| Formula | Space group | Case | Method | Remark | Hole mass (harmonic mean over directions) [m_e] |
|---|---|---|---|---|---|
| ordered Sn0.2Ge0.8S0.2Te0.8 | R3m | +1.5% (11-20) biaxial strain | rev-vdW-DF2 | doubtful | 0.221 |